tetragonal ZrO2 in P42/nmc with Y at 6.25% and Sc at 6.25% of the cation sites and O vacancies at 3.12% of the O sites for charge neutrality, fully relaxed, single Zr28Y2Sc2O62 SQS
functional: PBEsol
remark: not checked against measurements
calculated VBM–CBM gap (counting any defect levels): 3.9 eV

m-ZrO2 (space group P21/c) with uncompensated oxygen vacancies at 3.12% of oxygen sites, lattice-matched to the (111) plane of the polar phase at +2% biaxial strain, in its own lowest-energy orientation, Zr32O62 supercell
functional: LDA
remark: not checked against measurements
calculated VBM–CBM gap (counting any defect levels): 0.8 eV

tetragonal P42/nmc HfO2 with Si substituting 6.25% of the cations, on a (111) polar-phase template at +3% epitaxial strain, in its own energetically favored orientation, one Hf30Si2O64 quasirandom configuration
functional: r2SCAN
remark: not checked against measurements; the tetragonal cell is distorted, and is tetragonal only on average
calculated VBM–CBM gap (counting any defect levels): 5.0 eV

P21/c monoclinic phase of ZrO2 with In dopants at 6.25% of cation sites and charge-neutralizing O vacancies at 1.56% of sites, on a (001) polar-phase template at 0% epitaxial strain, in its own energetically favored orientation, one Zr30In2O63 quasirandom configuration
functional: PBEsol
remark: not checked against measurements
calculated VBM–CBM gap (counting any defect levels): 3.4 eV

(110) 180° DW in the tetragonal phase of PbTiO3, at -1% biaxial strain perpendicular to the polar axis
functional: HSE06 on r²SCAN+rVV10 geometries
remark: not checked against measurements
calculated VBM–CBM gap (of a single domain, on the supercell's k-mesh): 3.0 eV
calculated VBM–CBM gap (with the walls, on the supercell's k-mesh): 3.0 eV
VBM position relative to the single-domain VBM: -0.05 eV
change in conduction band minimum from the single-domain value: -0.04 eV

(001)-oriented TiO2/SnO2 superlattice in the rutile structure, period: 2 + 1 cation planes, stress: zero, space group: P21/c
functional: DD-PBE0 on r²SCAN+rVV10 geometries
remark: not checked against measurements; the rutile cell can't hold a distortion that may lower it
calculated VBM–CBM gap: 3.1 eV

P21/c monoclinic phase of Hf0.5Zr0.5O2 with Co dopants at 3.12% of cation sites and charge-neutralizing O vacancies at 1.56% of sites, fully relaxed, single Zr16Hf15CoO63 SQS
functional: PBEsol
remark: not checked against measurements
calculated VBM–CBM gap (counting any defect levels): 0.9 eV

MgO (halite structure), film orientation: (001), biaxial strain: -2%, SG: I4/mmm
functional: DD-PBE0 on r²SCAN+rVV10 geometries
remark: not checked against measurements
calculated VBM–CBM gap: 8.4 eV

CaSnO3 in Pnma
functional: r²SCAN+rVV10
remark: this method missed its lab check
calculated VBM–CBM gap: 3.3 eV
experiment: band gap 4.4 eV (orthorhombic perovskite)

RP Sr3Ti2O7, (001) film clamped to the lattice of SrMoO3, space group Fmm2
functional: DD-PBE0 on r²SCAN+rVV10 geometries
remark: not checked against measurements; functionals give different space groups
calculated VBM–CBM gap: 3.7 eV

w-Al0.67Sc0.33N:(Be,O) with Be substituting 2.08% of cations and O substituting 2.08% of anions, fully relaxed, single Al31Sc16BeN47O SQS
functional: HSE06
remark: this method missed its lab check
calculated VBM–CBM gap (counting any defect levels): 4.6 eV

Pca2₁ ZrO2 with 3.12% Ca on cation sites, compensated by vacancies on 1.56% of O sites, at zero stress, one Zr31CaO63 SQS realization, spatially uniform switching, roles of polar and spacer layers exchanged
functional: HSE06 on r²SCAN+rVV10 geometries
calculated VBM–CBM gap (at the transition state): 5.3 eV

barium-doped ZrO2, antipolar orthorhombic phase (Pbca), 6.25% of cation sites doped, 3.12% of oxygen sites vacant as compensation, fully relaxed, single Zr30Ba2O62 SQS
functional: HSE06 on r²SCAN+rVV10 geometries
remark: not checked against measurements
calculated VBM–CBM gap (counting any defect levels): 5.3 eV

wurtzite-type GaN with indium substituted on 16.7% of the cation sites, (0001) film, -3% biaxial strain, one Ga40In8N48 SQS
functional: r2SCAN
remark: the same calculation in HSE06 missed its lab check
calculated VBM–CBM gap (counting any defect levels): 1.8 eV

antipolar Pbca polymorph of Hf0.5Zr0.5O2 co-substituted with yttrium (6.25% of metal sites) and gallium (6.25% of metal sites) and compensated by oxygen vacancies (3.12% of oxygen sites), fully relaxed, single Hf14Zr14Y2Ga2O62 SQS
functional: HSE06 on r²SCAN+rVV10 geometries
remark: not checked against measurements
calculated VBM–CBM gap (counting any defect levels): 5.3 eV

cubic zinc-blende AlN with Zr substituted on 6.25% of the cation sites and 2.08% of the cation sites left vacant for charge compensation, fully relaxed, single Al44Zr3N48 SQS
functional: PBEsol
remark: the same calculation in HSE06 missed its lab check
calculated VBM–CBM gap (counting any defect levels): 1.7 eV

tetragonal P42/nmc Hf0.5Zr0.5O2 with Lu substituting 6.25% of the cation sites and charge-compensating vacancies on 1.56% of the O sites, fully relaxed, single Hf15Zr15Lu2O63 SQS
functional: r²SCAN+rVV10
remark: not checked against measurements
calculated VBM–CBM gap (counting any defect levels): 4.5 eV

rocksalt-structured AlN with 25% of its cation sites taken by Mg and 25% by Zr, fully relaxed, single Al24Mg12Zr12N48 SQS
functional: HSE06 on r²SCAN+rVV10 geometries
remark: this method missed its lab check
calculated VBM–CBM gap (counting any defect levels): 2.4 eV

Pca2₁ ZrO2 with 12.5% Bi on cation sites, compensated by vacancies on 3.12% of O sites, fully relaxed, one Zr28Bi4O62 SQS, uniform shift-across (SA) switching path through Pbcm, O passing through the cation planes
functional: HSE06 on r²SCAN+rVV10 geometries
calculated VBM–CBM gap (at the transition state): 3.5 eV

sphalerite-structure GaN:(Ca,Zr) with 25 at.% Ca and 25 at.% Zr relative to all cations, fully relaxed, single Ga24Ca12Zr12N48 SQS
functional: HSE06 on r²SCAN+rVV10 geometries
remark: this method missed its lab check
calculated VBM–CBM gap (counting any defect levels): 2.3 eV

tetragonal P42/nmc ZrO2 with Be substituting 3.12% of the cation sites and charge-compensating vacancies on 1.56% of the O sites, on a (111) polar-phase template at +2% epitaxial strain, in its own energetically favored orientation, one Zr31BeO63 quasirandom configuration
functional: PBEsol
remark: not checked against measurements; the tetragonal cell is distorted, and is tetragonal only on average
calculated VBM–CBM gap (counting any defect levels): 3.9 eV

a (111) superlattice of perovskite SrTiO3 and BaTiO3, 2 and 2 cation planes in turn, stress-free, space group Cm
functional: LDA
remark: not checked against measurements
calculated VBM–CBM gap: 1.9 eV

AlN, layered hexagonal, buckling suppressed by constraint, Cr dopant on 4.17% of cation sites, fully relaxed, single Al46Cr2N48 SQS
functional: HSE06 on r²SCAN+rVV10 geometries
remark: this method missed its lab check
calculated VBM–CBM gap (counting any defect levels): 2.7 eV

bismuth-doped HfO2, antipolar orthorhombic phase (Pbca), 12.5% of cation sites doped, 3.12% of oxygen sites vacant as compensation, fully relaxed, single Hf28Bi4O62 SQS
functional: HSE06 on r²SCAN+rVV10 geometries
remark: not checked against measurements
calculated VBM–CBM gap (counting any defect levels): 3.7 eV

polar orthorhombic (Pca21) Hf0.5Zr0.5O2 with Ti on 6.25% of the cation sites, (111) film at -3% biaxial strain, one quasi-random Hf15Zr15Ti2O64 cell, uniform polarization reversal with the polar and spacer layers swapping roles
functional: HSE06 on r²SCAN+rVV10 geometries
calculated VBM–CBM gap (at the transition state): 4.6 eV

wurtzite GaN doped with 41.7% Sc on the cation sites, with the dopants aligned in continuous columns along the c axis, Ga28Sc20N48 supercell, cell shape and volume relaxed to zero stress
functional: HSE06
remark: this method missed its lab check
calculated VBM–CBM gap (counting any defect levels): 3.9 eV

SrHfO3 (perovskite, 8 f.u.) with 1 Sc-for-Hf and 1 Nb-for-Hf substitutions, most stable configuration found, cell and ions fully relaxed, P-1 symmetry
functional: r²SCAN+rVV10
remark: not checked against measurements
calculated VBM–CBM gap: 3.5 eV

rutile TiO2, (101) film strained 50% of the way to the lattice of SnO2, space group P1
functional: DD-PBE0 on r²SCAN+rVV10 geometries
remark: not checked against measurements; its symmetry isn't settled
calculated VBM–CBM gap: 3.1 eV

Pca2₁ ZrO2 with 9.38% Zn on cation sites, compensated by vacancies on 4.69% of O sites, σ = 0, Zr29Zn3O61 SQS (one configuration), lowest path found for P reversal of 32 f.u., no constraint on the path
functional: HSE06 on r²SCAN+rVV10 geometries
calculated VBM–CBM gap (at the transition state): 4.9 eV

P21/c monoclinic phase of Hf0.5Zr0.5O2 with Al dopants at 6.25% of cation sites and charge-neutralizing O vacancies at 1.56% of sites, on a (111) polar-phase template at +3% epitaxial strain, in its own energetically favored orientation, one Hf15Zr15Al2O63 quasirandom configuration
functional: HSE06 on r²SCAN+rVV10 geometries
remark: not checked against measurements
calculated VBM–CBM gap (counting any defect levels): 5.5 eV

Hf0.5Zr0.5O2:Ce (Pca2₁, Ce on 12.5% of cation sites), (111) film, -2% biaxial strain, one Hf14Zr14Ce4O64 SQS
functional: HSE06 on r²SCAN+rVV10 geometries
remark: not checked against measurements
calculated VBM–CBM gap (counting any defect levels): 4.0 eV

monoclinic (P21/c) Hf0.5Zr0.5O2 with Sr on 3.12% of the cation sites and compensating vacancies on 1.56% of the O sites, clamped to the polar phase's (001) plane at +1% biaxial strain, in its own lowest orientation, one quasi-random Zr16Hf15SrO63 cell
functional: LDA
remark: not checked against measurements
calculated VBM–CBM gap (counting any defect levels): 3.7 eV